We ran PET-MAD-S 1.6 (machine-learned potential) on BrCu2I (space group P-4m2, No. 115) and found that its ΔH_mix relative to CuI (F-43m) and CuBr (F-43m) is 6.234 meV per atom.